First-principles data

When Li2Mg (space group Fd-3m, no. 227) (-1% (001) biaxial strain) is calculated with MEAM (force field), the strain energy E_s is 0.312 meV/atom and the average in-plane stress (tensile positive) is -0.245 GPa.

We ran GGA-PBEsol on NbTiSr2Se6 (space group P-3m1, no. 164) (at the lattice parameters of Ba2TiNbSe6) and found that its total DOS at the Fermi energy is 0.154 states/eV per atom.

When CrN (space group I4/mmm) (+1.5% shear strain between [110] and [001]) is calculated with GGA-PBE (remark: doubtful), the electronic DOS in a window of about ±0.4 eV centered on the Fermi energy is 0.503 states/eV per atom.

We ran r²SCAN on V3MnO6F2 (space group Amm2, no. 38) and found that its net magnetization is 0.7 μB per atom.

When ordered In0.5Ga0.5Sb (space group Pmc21, no. 26) is calculated with GGA-PBE, the lowest Γ-point phonon frequency excluding acoustic modes (imaginary reported as negative) is 32.44 cm-1.

When hcp Y (space group P63/mmc) (+2.4% biaxial strain in the (0001) plane) is calculated with GGA-PBE, the electronic DOS in a window of about ±0.2 eV centered on the Fermi energy is 1.932 states/eV per atom, the mean carrier speed at the Fermi energy is 2.726 10⁵ m/s, the strain energy E_s is 9.303 meV/atom and the average in-plane stress (tensile positive) is 1.996 GPa.

When ordered Ge0.5Si2.5N4 (space group Pm, no. 6) (+2.4% (010) biaxial strain) is calculated with LAK, the computed smallest direct gap is 4.810 eV.

When InAlPBi (space group P3m1, no. 156) is calculated with rSCAN, the electronic DOS in a window of about ±0.2 eV centered on the Fermi energy is 0.197 states/eV per atom and the mean carrier speed at the Fermi energy is 3.378 10⁵ m/s.